Y3CuSi2 [Pnma] by r2SCAN → ρ 4.79 g/cm3, E_hull (compound itself excluded from the hull) -4 meV/atom, cohesive energy per atom 5.01 eV atom⁻¹, DOS(E_F) 0.58 per eV per atom
Y15RuO16(O2)8 [Cm] by r2SCAN → ρ 5.26 g/cm3, E_hull (compound itself excluded from the hull) 92 meV/atom, cohesive energy per atom 6.34 eV atom⁻¹